Simulation summary

VW2CN2 (Amm2), (010) facet, 5.7 Å thick
functional: PET-OMat-S (machine-learned potential)
surface energy per unit area: 2.50 J/m^2

InSb3Se3Te3 (Cm), freestanding sheet, 1 monolayer
functional: MACE-MPA-0+D3(BJ) (machine-learned potential)
E_form: -0.17 eV atom⁻¹

SiO2 (Cc), (010) facet, 8.7 Å thick
functional: DFT-PBEsol
ionisation energy: 6.61 eV
experiment: SiO2 (amorphous): ionisation energy 9.4 eV

phenacite-type Ge3N4, (0001) facet, 4.6 Å thick
functional: DFT (r2SCAN)
remark: doubtful: it includes the strain energy of another functional's geometry
surface energy per unit area: 2.36 J/m^2

W2Ag (P-3m1), (11-20) surface, 11.6 Å film
functional: SevenNet-l3i5 (machine-learned potential)
surface energy per unit area: 2.84 J/m^2

HfZr7N8 (C2/m)
functional: DFT (r2SCAN)
E_form: -1.94 eV atom⁻¹

Al6Sb2PAs3 (Cm)
functional: MACE-MPA-0 (machine-learned potential)
bulk modulus: 70 GPa

CsRbTl2Cl6 (F-43m)
functional: DFT (r2SCAN)
E_form: -1.52 eV atom⁻¹